First-principles data

Task: estimate the r2SCAN + a Boltzmann size-effect model result for AlWB (space group Cmcm) ((101) single crystal, in-plane transport perpendicular to [10-1], fully diffuse surface scattering (p = 0)) (remark: not checked against measurements; its bulk resistivity comes from a calculation that missed its lab check).
Answer: thin-film resistivity at 295 K and 5 nm thickness 121 uOhm cm, thin-film resistivity at 295 K and 10 nm thickness 90.6 uOhm cm and thin-film resistivity at 295 K and 20 nm thickness 73.6 uOhm cm